Simulation summary

Sc3Cu8 [No. 12] was studied in DFT-r2SCAN, where its volume-normalised absorption cross-section of a small spherical particle in water over 400–700 nm equals 18 μm²/μm³ and its volume-normalised absorption cross-section of a small spherical particle in water over 700–1350 nm equals 5.6 μm²/μm³.

CaZr2Zn3 [No. 123] was studied in DFT-r2SCAN, where its volume-normalised absorption cross-section of a small spherical particle in water over 400–700 nm equals 16 μm²/μm³ and its volume-normalised absorption cross-section of a small spherical particle in water over 700–1350 nm equals 5.0 μm²/μm³.

Within DFT-r2SCAN, Sc6C2AsS3 [No. 12] is found to have a volume-normalised absorption cross-section of a small spherical particle in water over 400–700 nm of 10 μm²/μm³ and a volume-normalised absorption cross-section of a small spherical particle in water over 700–1350 nm of 3.9 μm²/μm³.

Within DFT-r2SCAN, Sc6IrAg5 [No. 71] is found to have a volume-normalised absorption cross-section of a small spherical particle in water over 400–700 nm of 25 μm²/μm³ and a volume-normalised absorption cross-section of a small spherical particle in water over 700–1350 nm of 9.2 μm²/μm³.

Within r²SCAN+rVV10, V2S [No. 129] is found to have a volume-normalised absorption cross-section of a small spherical particle in water over 400–700 nm of 13 μm²/μm³ and a volume-normalised absorption cross-section of a small spherical particle in water over 700–1350 nm of 5.2 μm²/μm³.

HT-TiPtGe [Pnma] was studied in DFT-r2SCAN, where its volume-normalised absorption cross-section of a small spherical particle in water over 400–700 nm equals 13 μm²/μm³ and its volume-normalised absorption cross-section of a small spherical particle in water over 700–1350 nm equals 3.7 μm²/μm³.

Within r²SCAN+rVV10, TaPtTe5 [No. 63] is found to have a volume-normalised absorption cross-section of a small spherical particle in water over 400–700 nm of 14 μm²/μm³ and a volume-normalised absorption cross-section of a small spherical particle in water over 700–1350 nm of 5.5 μm²/μm³.

CaRh3ZnGa [No. 187] was studied in DFT-r2SCAN, where its volume-normalised absorption cross-section of a small spherical particle in water over 400–700 nm equals 24 μm²/μm³ and its volume-normalised absorption cross-section of a small spherical particle in water over 700–1350 nm equals 4.0 μm²/μm³.

Within DFT-r2SCAN, Ba3Mg7Ga4 [C2/m] is found to have a volume-normalised absorption cross-section of a small spherical particle in water over 400–700 nm of 19 μm²/μm³ and a volume-normalised absorption cross-section of a small spherical particle in water over 700–1350 nm of 5.2 μm²/μm³.

Within DFT-r2SCAN, Y3Pd4In7 [No. 12] is found to have a volume-normalised absorption cross-section of a small spherical particle in water over 400–700 nm of 22 μm²/μm³ and a volume-normalised absorption cross-section of a small spherical particle in water over 700–1350 nm of 4.3 μm²/μm³.

Within DFT-r2SCAN, Y3RuZn2 [No. 65] is found to have a volume-normalised absorption cross-section of a small spherical particle in water over 400–700 nm of 18 μm²/μm³ and a volume-normalised absorption cross-section of a small spherical particle in water over 700–1350 nm of 7.9 μm²/μm³.

Heusler TmPd2Sn was studied in DFT-r2SCAN, where its volume-normalised absorption cross-section of a small spherical particle in water over 400–700 nm equals 25 μm²/μm³ and its volume-normalised absorption cross-section of a small spherical particle in water over 700–1350 nm equals 5.9 μm²/μm³.

Within DFT-r2SCAN, La2Pt4AlGe3 [No. 115] is found to have a volume-normalised absorption cross-section of a small spherical particle in water over 400–700 nm of 21 μm²/μm³ and a volume-normalised absorption cross-section of a small spherical particle in water over 700–1350 nm of 7.6 μm²/μm³.

Mg2Hf2Ir3 [No. 166] was studied in DFT-r2SCAN, where its volume-normalised absorption cross-section of a small spherical particle in water over 400–700 nm equals 19 μm²/μm³ and its volume-normalised absorption cross-section of a small spherical particle in water over 700–1350 nm equals 6.1 μm²/μm³.

Within DFT-r2SCAN, Li2Ga [No. 63] is found to have a volume-normalised absorption cross-section of a small spherical particle in water over 400–700 nm of 16 μm²/μm³ and a volume-normalised absorption cross-section of a small spherical particle in water over 700–1350 nm of 12 μm²/μm³.

HfTiCuZn [No. 216] was studied in DFT-r2SCAN, where its volume-normalised absorption cross-section of a small spherical particle in water over 400–700 nm equals 16 μm²/μm³ and its volume-normalised absorption cross-section of a small spherical particle in water over 700–1350 nm equals 5.9 μm²/μm³.

Sr2Ag5Ga2 [P4/mmm] was studied in DFT-r2SCAN, where its volume-normalised absorption cross-section of a small spherical particle in water over 400–700 nm equals 23 μm²/μm³ and its volume-normalised absorption cross-section of a small spherical particle in water over 700–1350 nm equals 6.1 μm²/μm³.

Y5BiSb4 [No. 71] was studied in r²SCAN+rVV10, where its volume-normalised absorption cross-section of a small spherical particle in water over 400–700 nm equals 12 μm²/μm³ and its volume-normalised absorption cross-section of a small spherical particle in water over 700–1350 nm equals 4.4 μm²/μm³.

Sr5LaMg6 [No. 71] was studied in DFT-r2SCAN, where its volume-normalised absorption cross-section of a small spherical particle in water over 400–700 nm equals 32 μm²/μm³ and its volume-normalised absorption cross-section of a small spherical particle in water over 700–1350 nm equals 8.7 μm²/μm³.

SrPdZn2Ge [No. 44] was studied in DFT-r2SCAN, where its volume-normalised absorption cross-section of a small spherical particle in water over 400–700 nm equals 22 μm²/μm³ and its volume-normalised absorption cross-section of a small spherical particle in water over 700–1350 nm equals 6.0 μm²/μm³.

Within DFT-r2SCAN, RhIrGaAl [No. 216] is found to have a volume-normalised absorption cross-section of a small spherical particle in water over 400–700 nm of 15 μm²/μm³ and a volume-normalised absorption cross-section of a small spherical particle in water over 700–1350 nm of 7.0 μm²/μm³.

AgZnGa4 [No. 13] was studied in DFT-r2SCAN, where its volume-normalised absorption cross-section of a small spherical particle in water over 400–700 nm equals 5.6 μm²/μm³ and its volume-normalised absorption cross-section of a small spherical particle in water over 700–1350 nm equals 1.7 μm²/μm³.

Y6GeSe3S2 [No. 12] was studied in DFT-r2SCAN, where its volume-normalised absorption cross-section of a small spherical particle in water over 400–700 nm equals 22 μm²/μm³ and its volume-normalised absorption cross-section of a small spherical particle in water over 700–1350 nm equals 21 μm²/μm³.

Within DFT-r2SCAN, Cu3SiSe2S2 [No. 5] is found to have a volume-normalised absorption cross-section of a small spherical particle in water over 400–700 nm of 2.6 μm²/μm³ and a volume-normalised absorption cross-section of a small spherical particle in water over 700–1350 nm of 17 μm²/μm³.